DFT results

With hybrid DFT (HSE06), we obtain for the vacancy–Zr complex (Va_{O}–Zr_{Si}) in alpha-quartz SiO2 [P3_221] (charge +1, spin 1/2, about C1 symmetry, nucleus: O with 2 Si at 1.59 to 1.64 Å, 1.59 Å from the atom with the most spin) (remark: this charge is never the stable one) an isotropic part of the ¹⁷O hyperfine tensor of -52.8 MHz, a ¹⁷O dipolar hyperfine coupling T (A∥ = a_iso + 2T) of -9.50 MHz, a ¹⁷O NQCC of -5.13 MHz, a nuclear quadrupole coupling asymmetry η of 0.12, a N↑ − N↓ in the atom's Voronoi cell of 0.063 electrons and a PAW-sphere s spin population of the atom of 0.006 electrons. Calculations on the H–F complex (H_{i}–F_{i}) in monoclinic HfO2 [P2_1/c] (charge -1, spin 1/2, about C1 symmetry, nucleus: O with 4 Hf at 2.14 to 2.27 Å, 2.15 Å from the atom with the most spin) with DD-PBE0 on HSE06 geometries (remark: this charge is never the stable one) yield an isotropic part of the ¹⁷O hyperfine tensor of -1.69 MHz, a ¹⁷O dipolar hyperfine coupling T (A∥ = a_iso + 2T) of -6.58 MHz, a ¹⁷O NQCC of 0.33 MHz and a N↑ − N↓ in the atom's Voronoi cell of 0.080 electrons.